Calculated properties

r2SCAN+rVV10 run on cubic Be4Te3Se in No. 215, temperature: 300 finished: c-axis phonon thermal conductivity κph at T = 300 K (Boltzmann transport equation, r²SCAN meta-GGA) = 43.63 W/m-K
r2SCAN+rVV10 run on chalcopyrite CuAlSe2 in I-42d, temperature: 300 finished: c-axis phonon thermal conductivity κph at T = 300 K (Boltzmann transport equation, r²SCAN meta-GGA) = 6.45 W/m-K
r2SCAN+rVV10 run on MgCdSn2P4 in I-4, temperature: 300 finished: c-axis phonon thermal conductivity κph at T = 300 K (Boltzmann transport equation, r²SCAN meta-GGA) = 14.53 W/m-K
r2SCAN run on tetragonal MgHgTe2 in No. 122, temperature: 300 finished: c-axis phonon thermal conductivity κph at T = 300 K (Boltzmann transport equation, r²SCAN meta-GGA) = 0.82 W/m-K
r2SCAN run on sillimanite (Al2SiO5), temperature: 300 finished: c-axis phonon thermal conductivity κph at T = 300 K (Boltzmann transport equation, r²SCAN meta-GGA) = 28.93 W/m-K; vs experiment: thermal conductivity 9.092 W/(m K) (sillimanite, 298 K)
r2SCAN run on CuBe2GaSe4 in I-4, temperature: 300 finished: c-axis phonon thermal conductivity κph at T = 300 K (Boltzmann transport equation, r²SCAN meta-GGA) = 14.28 W/m-K
r2SCAN run on triclinic Cu2ZnSnTeSe3 in No. 1, temperature: 300 finished: c-axis phonon thermal conductivity κph at T = 300 K (Boltzmann transport equation, r²SCAN meta-GGA) = 6.08 W/m-K
r2SCAN run on orthorhombic MgGa2GeN4 in No. 31, temperature: 300, grain: 20 finished: c-axis phonon thermal conductivity κph at T = 300 K (Boltzmann transport equation, r²SCAN meta-GGA) = 97.11 W/m-K
r2SCAN run on monoclinic Cd3Te2S in No. 9, temperature: 300 finished: c-axis phonon thermal conductivity κph at T = 300 K (Boltzmann transport equation, r²SCAN meta-GGA) = 3.76 W/m-K
r2SCAN run on trigonal BaZnOTe in No. 156, temperature: 300 finished: c-axis phonon thermal conductivity κph at T = 300 K (Boltzmann transport equation, r²SCAN meta-GGA) = 2.42 W/m-K
r2SCAN+rVV10 run on MgCd2Se3 in Cmc21, temperature: 300 finished: c-axis phonon thermal conductivity κph at T = 300 K (Boltzmann transport equation, r²SCAN meta-GGA) = 4.38 W/m-K
r2SCAN+rVV10 run on monoclinic ZnAlAsSe in No. 9, temperature: 300 finished: c-axis phonon thermal conductivity κph at T = 300 K (Boltzmann transport equation, r²SCAN meta-GGA) = 12.51 W/m-K, relative increase in κph at T = 300 K with all elements monoisotopic (r²SCAN including dispersion forces) = 1.67 %
r2SCAN run on orthorhombic CuGaTeS in No. 24, temperature: 300 finished: c-axis phonon thermal conductivity κph at T = 300 K (Boltzmann transport equation, r²SCAN meta-GGA) = 5.29 W/m-K, relative increase in r²SCAN κ_lat at T = 300 K on removing phonon-isotope scattering = 1.12 %
r2SCAN run on β-Ca2SiO4 in P21/c, temperature: 300 finished: c-axis phonon thermal conductivity κph at T = 300 K (Boltzmann transport equation, r²SCAN meta-GGA) = 2.64 W/m-K
r2SCAN run on orthorhombic Ca4HfZrO8 in No. 55, temperature: 300 finished: c-axis phonon thermal conductivity κph at T = 300 K (Boltzmann transport equation, r²SCAN meta-GGA) = 10.15 W/m-K
r2SCAN run on orthorhombic Y2ZrO5 in No. 63, temperature: 300 finished: c-axis phonon thermal conductivity κph at T = 300 K (Boltzmann transport equation, r²SCAN meta-GGA) = 13.51 W/m-K